Compound	Symmetry	Method	Result	expt.
BaCd₂As₂	I4/mmm, no. 139	HSEsol	E_form -0.71 eV per atom	-
Ca₂LuCu₄	R3̄m, no. 166	DFT (r2SCAN)	density 5.33 g/cm³; formation energy ΔEcp relative to the most competing phases 15 meV per atom; energy of cohesion 3.60 eV per atom; electronic density of states at the Fermi level N(EF) 0.60 per eV per atom	-
4H-SnS2	P63mc	r2SCAN+rVV10	E_form -0.52 eV per atom	SnS2 (CdI2 type, P-3m1): formation enthalpy = -148 kJ/mol
VSb	Cmcm, no. 63	DFT (r2SCAN)	magnetic moment per atom 0.00 μ_B/atom	-
BaCrF₆	R3̄m, no. 166	DFT-PBE	maximum local moment m_max 1.58 μB; magnetic polarization J 0.20 T; magnitude of the spin polarization at the Fermi level 100 %; energy by which FM order is favored over the best competing order 1 meV per magnetic atom	-
Li₁₃Mg₂Si₃	P6/mmm, no. 191	DFT-PBE	magnetic moment per atom 0.00 μ_B/atom	-
LiFeO₂	Cccm, no. 66	DFT (r2SCAN)	atomic volume 8.9 Å³/atom	-
Cs₃Pb₃Bi	Cm, no. 8	DFT (r2SCAN)	atomic volume 50.9 Å³/atom	-